DFT results

| Compound | Space group | System | Method | Mass-weighted displacement ΔQ between the charge states (+1/0) [amu^½ Å] | Largest displacement of an atom between the charge states (+1/0) [Å] |
|---|---|---|---|---|---|
| HfZrO4 | Pc | Y on Zr's site next to a vacancy of O, on the O site with 1 Hf + 2 Zr neighbours at a mean 2.11 Å, net spin 0 μB at charge +1 and 1 μB at charge 0 | r2SCAN | 3.03 | 0.24 |